Simulation summary

With binary-encounter-Bethe (BEB) theory on Hartree-Fock orbitals with an ωB97M-V threshold, we obtain for gaseous Nb(O)HEt2 (name: diethylhydridooxoniobium) (remark: not checked against measurements) a total electron-impact ionization cross section at 10 eV of 0.184 Å², a total electron-impact ionization cross section at 12 eV of 0.762 Å², a total electron-impact ionization cross section at 15 eV of 2.24 Å², a total electron-impact ionization cross section at 20 eV of 5.92 Å², a total electron-impact ionization cross section at 30 eV of 11.4 Å² and a total electron-impact ionization cross section at 50 eV of 15.9 Å².